InGaZnO4 (amorphous, quench rate = 3 K/ps), 24 In atoms, quenched, defect-free, sample ID 4 / r²SCAN (remark: not checked against measurements; a learned potential made the glass) / mean initial-state In 1s binding-energy shift (of the 4 bonded to 5 O, relative to the mean of all): 0.18 eV / mean initial-state In 1s binding-energy shift (of the 20 bonded to 6 O, relative to the mean of all): -0.04 eV
amorphous SiO2 with 4.1 OH per nm², reaction OH* + phenol → OPh* + H2O, 1.45 nm² cell, gas at 10 Pa / transition-state theory on r2SCAN+rVV10 (remark: this method missed its lab check on sticking probabilities; one patch of a glass that a learned potential made; the adsorbed and transition states count from slightly different forms of the surface; the slab has a lower form) / Arrhenius activation energy of the reaction from the adsorbed state (250 °C): 1.41 eV / log10 of the prefactor of the reaction from the adsorbed state in s⁻¹ (250 °C): 13.2 / log10 of the rate constant of the reaction from the adsorbed state in s⁻¹ (250 °C): -0.4